Within BSE on r2SCAN, ramsdellite TiO2 (Pnma) is found to have an O K-edge linear dichroism of 1.07 Mb and a BSE core-exciton binding energy of the first O K-edge peak of 0.7 eV.

La2CoGaO6 (R-3) was studied in BSE on r2SCAN, where its O K-edge linear dichroism equals 0.225 Mb and its BSE core-exciton binding energy of the first O K-edge peak equals 1.0 eV.

Within BSE on r2SCAN, NaSr3SbO6 (R-3c) is found to have an O K-edge linear dichroism of 0.43 Mb and a BSE core-exciton binding energy of the first O K-edge peak of 1.2 eV.

Within BSE on r2SCAN, CeTi2O6 (C2/c) is found to have an O K-edge linear dichroism of 2.33 Mb and a BSE core-exciton binding energy of the first O K-edge peak of -0.9 eV.

Within BSE on r2SCAN, Zn3V2O8 (Cmce) is found to have an O K-edge linear dichroism of 2.31 Mb and a BSE core-exciton binding energy of the first O K-edge peak of 2.3 eV.

alpha-strontium metasilicate (C2/c) was studied in BSE on r2SCAN, where its O K-edge linear dichroism equals 2.42 Mb and its BSE core-exciton binding energy of the first O K-edge peak equals 0.5 eV.

Within BSE on r2SCAN, Sr14Nb6O29 (P1) is found to have an O K-edge linear dichroism of 2.40 Mb and a BSE core-exciton binding energy of the first O K-edge peak of 1.7 eV.

holmium oxysulfate (Ho2O2(SO4)) (C2/c) was studied in BSE on r2SCAN, where its O K-edge linear dichroism equals 3.11 Mb and its BSE core-exciton binding energy of the first O K-edge peak equals 1.8 eV.

TiSn2O6 (P4_2/mnm) was studied in BSE on r2SCAN, where its O K-edge linear dichroism equals 1.32 Mb and its BSE core-exciton binding energy of the first O K-edge peak equals 0.8 eV.

Pb(SeO3)2 (P2_1/c) was studied in BSE on r2SCAN, where its O K-edge linear dichroism equals 4.45 Mb and its BSE core-exciton binding energy of the first O K-edge peak equals 1.1 eV.

ZnHPO4·H2O (P-1) was studied in BSE on r2SCAN, where its O K-edge linear dichroism equals 2.10 Mb and its BSE core-exciton binding energy of the first O K-edge peak equals -1.3 eV.